DFT results

BaCdSbH (P4/nmm) by r²SCAN+rVV10, harmonic -> single-axis r.m.s. atomic displacement √⟨u²⟩ of Ba at T = 298 K (r2SCAN with van der Waals correction) 0.118 Å